Calculated properties

unsupported 6-cation-layer (001) slab cleaved from ferroelectric o-Hf0.5Zr0.5O2 (Pca21), alternating hafnium and zirconium planes, polar c axis, oxygen replaced with fluorine in a 1:2 ratio, 1 O replaced for every 26 Å² of each face, faces designated by the polarization as cut by r2SCAN on r2SCAN+rVV10 geometries (remark: not checked against measurements; the film left that phase as it relaxed, and what it became depends on the search) -> area-normalized excess energy ΔE/2A (average of both faces, relative to the crystal and free HF and H2O at 0 K) -0.217 J m-2, excess energy over the bulk monoclinic (P21/c) polymorph and free HF and H2O molecules at 0 K -4.5 meV per cation, vacuum level difference between the polar faces (positive minus negative) 0.00 eV
free-standing slab model of the (011) surface of polar orthorhombic Pmn2_1 HfO2 containing 5 cation layers, indexed on a 3.4 × 5.1 × 3.8 Å cell, at -1.5% biaxial strain, bare, faces named by its polarization as cut by r2SCAN on r2SCAN+rVV10 geometries (remark: not checked against measurements; the film left that phase as it relaxed, and what it became depends on the search) -> slab excess energy over the equally strained bulk, divided by the combined area of both faces 0.872 J m-2, energy with respect to strain-free monoclinic bulk (P21/c) 378.8 meV per cation, vacuum level difference between the polar faces (positive minus negative) 0.00 eV